crystal & symmetry & system & method & result \\
\hline
MnGaAl & P4/nmm, No. 129 & - & r²SCAN & formation enthalpy -0.12 eV per atom \\
Cd3BeTe4 & I-42m & - & HSE & net magnetic moment μ 0.00 Bohr magnetons per atom \\
FeAl8Si7O28 & P1 & - & r²SCAN & incompressibility 136 GPa \\
BeTe (beryllium telluride) & F-43m, No. 216 & Cu replacing Be (Cu_Be) & the study of a defect (r2SCAN, against HSE06's band edges) & defect formation energy for a midgap Fermi level, minimized over the allowed atomic chemical potentials -0.13 eV \\